Computed values

Within rev-vdW-DF2, the reaction MoCp(CO)(NO)* → MoCp(CO)* + NO* on Mo(110) (remark: an earlier saddle may be higher) is found to have a stretched Mo-O bond length in the TS geometry (bond breaking) of 3.14 Å, a transition-state imaginary-mode wavenumber with immobile slab atoms, sign dropped of 104 cm^-1, a net atomic Bader charges summed over the adsorbate in the transition state of -2.13 e and a ΔZPE‡ (forward) of -0.02 eV.

the dissociation of MoO(OH)* into MoO* and OH* on Mo/N-terminated β-Mo2N(001) was studied in rev-vdW-DF2, where its stretched Mo-O bond length in the TS geometry (bond breaking) equals 3.11 Å, its transition-state imaginary-mode wavenumber with immobile slab atoms, sign dropped equals 158 cm^-1, its net atomic Bader charges summed over the adsorbate in the transition state equals -0.96 e and its ΔZPE‡ (forward) equals -0.01 eV.